First-principles data

BaF<sub>8</sub>Mo<sub>2</sub> in Immm, neutral interstitial Cu (Cu<sub>i</sub>), 33-atom host supercell, chemical potentials taken from the elemental phases; r2SCAN (remark: not the ground state); defect formation enthalpy ΔH<sub>f</sub>: 3.4 eV